First-principles data

MVS predicts that CdCuMn₂ (F4̄3m) (using the Mn₂CuIn cell parameters) has a magnetic moment of 0.0 μB per atom. MGGAC gives TaMnBa₂O₆ (Fm3̄m) (using the Ba₂YbTaO₆ cell parameters) a magnetic moment of 0.4 μB per atom. PBEsol predicts that InFe₂Ti (P4/mmm) (AFM ↑↓↑↓) has a magnetic moment of 0.0 μB per atom. MS-B86bl gives CoMn₂S₂O₄ (Cm) a magnetic moment of 0.6 μB per atom. LDA gives PuF₃ (P6₃/mmc) a magnetic moment of 1.2 μB per atom. rSCAN gives GaPt₂Mn (Fm3̄m) a magnetic moment of 1.1 μB per atom. BEEF-vdW gives WV2S4Se2 (P3m1) a magnetic moment of 0.2 μB per atom. AM05 predicts that Co₂Ru₅ (C2/m) (FM configuration) has a magnetic moment of 0.4 μB per atom.